r2SCAN+rVV10 gives CaZnTeS (space group R3m) a BTE-calculated LTC along the a axis at room temperature using r2SCAN of 3.96 W/(m·K), a lattice thermal conductivity along the b axis at room temperature (BTE, r2SCAN) of 3.96 W/(m·K), a c-axis lattice thermal conductivity at room temperature from the Boltzmann transport equation with r2SCAN of 1.34 W/(m·K), a MFP below which phonons contribute 50% of κ_lat at room temperature (r²SCAN, BTE) of 15.6 nm, a κL (avg., isotopically pure, 300 K, r2SCAN-BTE) of 3.12 W/(m·K) and a four-phonon contribution to the total scattering rate of heat-carrying phonons at room temperature (BTE, r2SCAN) of 15.5 %.

r2SCAN gives TmGaO3 (space group P63cm) a BTE-calculated LTC along the a axis at room temperature using r2SCAN of 14.63 W/(m·K), a lattice thermal conductivity along the b axis at room temperature (BTE, r2SCAN) of 14.63 W/(m·K), a c-axis lattice thermal conductivity at room temperature from the Boltzmann transport equation with r2SCAN of 17.91 W/(m·K), a MFP below which phonons contribute 50% of κ_lat at room temperature (r²SCAN, BTE) of 143.0 nm, a κL (avg., isotopically pure, 300 K, r2SCAN-BTE) of 15.81 W/(m·K) and a four-phonon contribution to the total scattering rate of heat-carrying phonons at room temperature (BTE, r2SCAN) of 3.0 %.

r2SCAN gives LaMnSbO (space group P4/nmm) (remark: without scattering by spins) a BTE-calculated LTC along the a axis at room temperature using r2SCAN of 7.47 W/(m·K), a lattice thermal conductivity along the b axis at room temperature (BTE, r2SCAN) of 7.47 W/(m·K), a c-axis lattice thermal conductivity at room temperature from the Boltzmann transport equation with r2SCAN of 3.52 W/(m·K), a κL (avg., isotopically pure, 300 K, r2SCAN-BTE) of 6.16 W/(m·K) and a r2SCAN Boltzmann-transport lattice thermal conductivity κl along the best-conducting direction at room temperature of 7.47 W/(m·K).

r2SCAN predicts that CsCuO2 (space group Cmcm) has a BTE-calculated LTC along the a axis at room temperature using r2SCAN of 1.04 W/(m·K), a lattice thermal conductivity along the b axis at room temperature (BTE, r2SCAN) of 1.15 W/(m·K), a c-axis lattice thermal conductivity at room temperature from the Boltzmann transport equation with r2SCAN of 11.67 W/(m·K), a MFP below which phonons contribute 50% of κ_lat at room temperature (r²SCAN, BTE) of 7.8 nm, a κL (avg., isotopically pure, 300 K, r2SCAN-BTE) of 4.71 W/(m·K) and a four-phonon contribution to the total scattering rate of heat-carrying phonons at room temperature (BTE, r2SCAN) of 18.8 %.